Simulation summary

monoclinic La2Mg3Pd2(1 0 0) surface [C2/m] (film thickness 9.6 Å) was studied in rev-vdW-DF2, where its density of states within about 0.2 eV of the Fermi level equals 0.747 states/eV per atom.
Sb substituting for Ge in Fe2AlGe [Fm-3m] (1 in 8) was studied in r²SCAN, where its lattice constant a equals 5.692 Å, its mean distance from the doped site to its 8 nearest neighbours equals 2.505 Å and its change in volume per atom equals 1.686 %.
The (10-10) surface of Hf6GaBi2 [P-62m] (6.6 Å film) was studied in DFT-LDA, where its work function equals 4.08 eV.
Within GGA-PBEsol, hexagonal InLaSr [P6_3/mmc] is found to have a lowest optical phonon at the zone centre (negative if imaginary) of 53.29 cm⁻¹.
Within DFT-LDA, a zinc atom occupying a tin lattice site in cubic Cu5Sn [F-43m] (site fraction 1/4) (remark: doubtful: it includes the strain energy of another functional's geometry) is found to have a substitution energy of 0.38 eV.
Neutral interstitial molybdenum in orthorhombic Mo2ReTe8V [Imm2] (24-atom simulation cell, with respect to the elemental phases) was studied in MS1 (remark: doubtful: it includes the strain energy of another functional's geometry), where its formation energy equals 1.47 eV.
Hf8PtAu15Al8 [F-43m] was studied in r²SCAN (remark: doubtful), where its density of states within about 0.4 eV of the Fermi level equals 0.249 states/eV per atom.
Within r2SCAN+D3(BJ), a sheet of Sn2SSe3 [Cm] (2 layers) (remark: doubtful) is found to have an electron affinity of 5.19 eV.
monoclinic IrO6Sr3 [P2_1/c] was studied in r²SCAN (remark: not the ground state), where its lattice constant a equals 5.816 Å, its lattice constant b equals 6.057 Å and its lattice constant c equals 10.13 Å.
Within DFT-LDA, tetragonal CoSn2(1 0 0) surface [I4/mcm] (film thickness 6.3 Å) is found to have a surface energy of 0.88 J/m².
rhombohedral Au2SbSn [R-3m] was studied in GGA-PBEsol, where its volume equals 22.5 Å³ per atom.
Within HSE, tetragonal InPt2Y2(1 0 0) surface [P4/mbm] (film thickness 11.5 Å) is found to have a calculated band gap of 0.00 eV.
HgZn3S3Te [Cm] was studied in HSE, where its calculated widest gap near the Fermi level equals 0.905 eV and its calculated gap between filled and empty levels equals 0.905 eV.
Neutral hydrogen at an interstitial site in orthorhombic Al2As3Ga2P [Pmm2] (32-atom simulation cell, with respect to the elemental phases) was studied in HSE (remark: doubtful: it includes the strain energy of another functional's geometry), where its formation energy equals 2.20 eV.
Within r²SCAN, ζ-C3V4(10-11) surface (film thickness 12.5 Å) is found to have a work function of 4.77 eV.
orthorhombic Co2NiPt6 [Fmmm] was studied in EAM (force field), where its shear modulus (Hill average) equals 69.76 GPa, its Young's modulus (Hill average) equals 191.4 GPa, its Poisson's ratio (Hill average) equals 0.372, its longitudinal speed of sound in a polycrystal equals 4.316 km/s, its transverse speed of sound in a polycrystal equals 1.950 km/s and its elastic Debye temperature equals 274.6 K.
Within HSE, a neutral lithium vacancy in trigonal Be2LiNaP2 [P-3m1] (54-atom simulation cell, with respect to the elemental phases) (remark: doubtful: it includes the strain energy of another functional's geometry) is found to have a formation energy of 2.91 eV.
NaCd2InS4 [I-42m] was studied in PET-OMAD-S (machine-learned potential), where its volume equals 25.6 Å³ per atom.
Within MEAM (force field), the (110) surface of L10 CoNi [P4/mmm] (8.6 Å film) is found to have a surface energy of 1.97 J/m².
Within HSE12s, tetragonal Hf4MoPd3(1 1 0) surface [P4/mmm] (film thickness 11.5 Å) is found to have a calculated band gap of 0.00 eV.
orthorhombic CuMnPt3(1 1 0) surface [Cmcm] (film thickness 7.6 Å) was studied in AM05 (remark: not the ground state; doubtful: it includes the strain energy of another functional's geometry), where its surface energy equals 2.51 J/m².
tetragonal MoNiRu2 [P4/mmm] was studied in r2SCAN+rVV10, where its density of states within about 0.4 eV of the Fermi level equals 0.752 states/eV per atom.
Within HSE12s, a neutral tantalum-on-zirconium antisite defect in rhombohedral Hf3N8TaZr3 [R-3m] (supercell size: 30 atoms) is found to have a density of states within about 0.4 eV of the Fermi level of 0.256 states/eV per atom.
Within HSE, the (010) surface of Ca2GaGeAs [P21/m] (8.3 Å film) is found to have an electron affinity of 3.54 eV.